[r²SCAN] Ti₃Zr₃CN₂ (P3̄1m, No. 162), 2 + 2 superlattice: net magnetic moment μ = 0.11 μ_B/atom
[r²SCAN] DyH₃ (P6₃/mmc, No. 194): net magnetic moment μ = 1.22 μ_B/atom
[PBEsol] MnIr5 (Cmmm): net magnetic moment μ = 0.29 μ_B/atom
[r²SCAN] Ni₂Co₂ZrMg (Imm2, No. 44), 1 + 1 superlattice: net magnetic moment μ = 0.44 μ_B/atom
[SCAN+rVV10] Ni₂CoMn (P4/mmm, No. 123) (remark: doubtful: it relaxed to a cell whose proportions differ from the given one's by over 8%): net magnetic moment μ = 1.71 μ_B/atom
[r²SCAN] HfTi₂CrC₂N₂ (Cm, No. 8), 2 + 2 superlattice: net magnetic moment μ = 0.28 μ_B/atom
[LDA] Pd₃Sc₂Sm (P4/mmm, No. 123): net magnetic moment μ = 0.99 μ_B/atom
[EV93] TiHfBr₃Cl₃ (P31m, No. 157), 1 + 1 superlattice (remark: doubtful: the k-mesh, or the interpolation on it, may be too coarse): net magnetic moment μ = 0.07 μ_B/atom